{"compound": "monoclinic Pd4In3Sn2", "space_group": "C2/m", "method": "hybrid DFT (HSE06)", "density of states within about 0.2 eV of the Fermi level [states/eV per atom]": 0.287}
{"compound": "trigonal Ru4PtNi", "space_group": "P3m1", "method": "DFT-PBEsol", "density of states within about 0.2 eV of the Fermi level [states/eV per atom]": 0.997}
{"compound": "Cs2Sc2Bi2S", "space_group": "I4/mmm", "method": "DFT (r2SCAN)", "density of states within about 0.2 eV of the Fermi level [states/eV per atom]": 0.256}
{"compound": "tetragonal Ni5Cu", "space_group": "P4/mmm", "method": "PBEsol+SOC", "density of states within about 0.2 eV of the Fermi level [states/eV per atom]": 1.545, "largest spin moment on one atom [μB]": 0.634, "largest orbital moment on one atom, in size [μB]": 0.047}
{"compound": "Pt2Ni3B2", "space_group": "C2/m", "system": "at 4.5 GPa", "method": "LDA (VWN)", "density of states within about 0.2 eV of the Fermi level [states/eV per atom]": 0.479}
{"compound": "rhombohedral WSiC2", "space_group": "R3m", "system": "uniaxial [1-100] strain of -0.8%", "method": "DFT (LDA)", "density of states within about 0.2 eV of the Fermi level [states/eV per atom]": 0.397, "mean Fermi velocity [10⁵ m/s]": 3.457}
{"compound": "LaIrCoSi2", "space_group": "I-4m2", "method": "DFT-PBEsol", "density of states within about 0.2 eV of the Fermi level [states/eV per atom]": 0.514}
{"compound": "V4Ni3", "space_group": "P6/mmm", "method": "r²SCAN+rVV10", "density of states within about 0.2 eV of the Fermi level [states/eV per atom]": 0.955}
{"compound": "tetragonal Hf4Pd5In", "space_group": "P4/mmm", "method": "r²SCAN-L", "density of states within about 0.2 eV of the Fermi level [states/eV per atom]": 0.770}
{"compound": "tetragonal Ti2InSi", "space_group": "P4/mmm", "system": "constrained to the Ti2InGa lattice", "method": "DFT-PBEsol", "density of states within about 0.2 eV of the Fermi level [states/eV per atom]": 0.611, "mean Fermi velocity [10⁵ m/s]": 3.244, "shear modulus (Hill average) [GPa]": 39.30, "Young's modulus (Hill average) [GPa]": 104.9, "elastic constant C11 [GPa]": 200.6, "elastic constant C12 [GPa]": 55.82}
{"compound": "AuSnSb", "space_group": "F-43m", "method": "OFR2", "remark": "doubtful", "density of states within about 0.2 eV of the Fermi level [states/eV per atom]": 0.344}
{"compound": "Ni3Co4Al", "space_group": "P4/mmm", "method": "DFT (LDA)", "density of states within about 0.2 eV of the Fermi level [states/eV per atom]": 1.222, "spin polarisation near the Fermi level [%]": -63.84, "largest spin moment on one atom [μB]": 1.513}
{"compound": "orthorhombic Sn3CdO4", "space_group": "Amm2", "method": "r²SCAN+rVV10", "density of states within about 0.2 eV of the Fermi level [states/eV per atom]": 0.033}
{"compound": "Ta5Ag3", "space_group": "C2/m", "system": "+1.6% biaxial strain in the (010) plane, other dimensions held", "method": "TPSS", "density of states within about 0.2 eV of the Fermi level [states/eV per atom]": 0.877}
{"compound": "rhombohedral Zr2Au2C", "space_group": "R-3m", "method": "DFT-PBEsol", "density of states within about 0.2 eV of the Fermi level [states/eV per atom]": 0.468, "shear modulus (Hill average) [GPa]": 56.13, "Young's modulus (Hill average) [GPa]": 149.5, "elastic constant C11 [GPa]": 202.3, "elastic constant C12 [GPa]": 87.95, "elastic constant C13 [GPa]": 133.3}
{"compound": "tetragonal YPd5Al4", "space_group": "P4/mmm", "system": "uniaxial [100] strain of +0.75%", "method": "SCAN+rVV10", "remark": "doubtful", "density of states within about 0.2 eV of the Fermi level [states/eV per atom]": 0.365}
{"compound": "tetragonal Sc5IrGa2", "space_group": "I4/mmm", "system": "constrained to the Ti5IrGa2 lattice", "method": "DFT-PBEsol", "density of states within about 0.2 eV of the Fermi level [states/eV per atom]": 0.981, "shear modulus (Hill average) [GPa]": 31.89, "Young's modulus (Hill average) [GPa]": 89.70, "elastic constant C11 [GPa]": 314.6, "elastic constant C12 [GPa]": 100.1, "elastic constant C13 [GPa]": 183.9}
{"compound": "tetragonal Au3Cd4", "space_group": "I4/mmm", "method": "hybrid DFT (HSE06)", "density of states within about 0.2 eV of the Fermi level [states/eV per atom]": 0.235}
{"compound": "Y4PdAu2Zn", "space_group": "R-3m", "system": "+2% uniaxial strain along [11-20], other dimensions held", "method": "HISS", "density of states within about 0.2 eV of the Fermi level [states/eV per atom]": 0.426}
{"compound": "orthorhombic La2OsRhSi4", "space_group": "Amm2", "system": "uniaxial [100] strain of -1%", "method": "DFT (r2SCAN)", "density of states within about 0.2 eV of the Fermi level [states/eV per atom]": 0.397, "energy relative to the unstrained cell [meV/atom]": 1.177, "uniaxial stress, positive in tension [GPa]": -1.889}
{"compound": "Rh4AuMg3", "space_group": "P4/mmm", "method": "DFT-PBEsol", "density of states within about 0.2 eV of the Fermi level [states/eV per atom]": 1.023}
{"compound": "Hf3Ni3Ge2Si", "space_group": "P-62m", "method": "DFT (LDA)", "density of states within about 0.2 eV of the Fermi level [states/eV per atom]": 0.508}
{"compound": "tetragonal Ir5CuAl4", "space_group": "P4/mmm", "system": "under biaxial strain of -0.5% in the (001) plane", "method": "DFT (r2SCAN)", "density of states within about 0.2 eV of the Fermi level [states/eV per atom]": 0.241, "energy relative to the unstrained cell [meV/atom]": 0.935, "mean in-plane stress, positive in tension [GPa]": -2.227}
{"compound": "rhombohedral HfZrTa2N4", "space_group": "R3m", "system": "constrained to the HfZrV2N4 lattice", "method": "DFT (r2SCAN)", "density of states within about 0.2 eV of the Fermi level [states/eV per atom]": 0.327}
{"compound": "ErCoC", "space_group": "P42/mmc", "system": "-1.6% uniaxial strain along [100]", "method": "DFT (r2SCAN)", "remark": "doubtful: the cells may be in different spin or electronic states, so their differences needn't come from the stated change", "density of states within about 0.2 eV of the Fermi level [states/eV per atom]": 0.524, "spin polarisation near the Fermi level [%]": -41.76, "largest spin moment on one atom [μB]": 2.896, "energy relative to the unstrained cell [meV/atom]": 24.63, "uniaxial stress, positive in tension [GPa]": -4.816}
{"compound": "Mo2Cr2C3", "space_group": "C2/m", "system": "+1.5% uniaxial strain along [010], other dimensions held", "method": "DFT (r2SCAN)", "density of states within about 0.2 eV of the Fermi level [states/eV per atom]": 0.678, "energy relative to the unstrained cell [meV/atom]": 3.064, "uniaxial stress, positive in tension [GPa]": 5.945}
{"compound": "tetragonal Fe6CoSi", "space_group": "P4/mmm", "system": "under biaxial strain of +0.5% in the (110) plane", "method": "DFT (r2SCAN)", "density of states within about 0.2 eV of the Fermi level [states/eV per atom]": 0.652, "spin polarisation near the Fermi level [%]": -46.82, "largest spin moment on one atom [μB]": 2.558}
{"compound": "Ru2B3", "space_group": "P63/mmc", "system": "+2.25% shear strain between [11-20] and [0001]", "method": "DFT (r2SCAN)", "density of states within about 0.2 eV of the Fermi level [states/eV per atom]": 0.191, "energy relative to the unstrained cell [meV/atom]": 3.015, "shear stress [GPa]": 4.572}
{"compound": "monoclinic Sr2Fe2BiPN", "space_group": "Cm", "method": "DFT (r2SCAN)", "density of states within about 0.2 eV of the Fermi level [states/eV per atom]": 0.291, "spin polarisation near the Fermi level [%]": 17.81, "largest spin moment on one atom [μB]": 2.667}
{"compound": "TaRh", "space_group": "P4/mmm", "method": "TM", "density of states within about 0.2 eV of the Fermi level [states/eV per atom]": 0.745, "mean Fermi velocity [10⁵ m/s]": 6.286}
{"compound": "cubic MgTaCu4", "space_group": "F-43m", "system": "under biaxial strain of +1.5% in the (001) plane", "method": "rSCAN", "density of states within about 0.2 eV of the Fermi level [states/eV per atom]": 0.646}
{"compound": "tetragonal YPt2Ge2", "space_group": "I4/mmm", "method": "MGGAC", "density of states within about 0.2 eV of the Fermi level [states/eV per atom]": 0.465}